First-principles data

Q: What does r2SCAN meta-GGA give for Ag3F8Na5 in R-3m, #166?
A: The mass density is 4.64 g/cc, the E_compound − E_competing phases is 18 meV atom⁻¹ and the energy of cohesion is 3.58 eV atom⁻¹.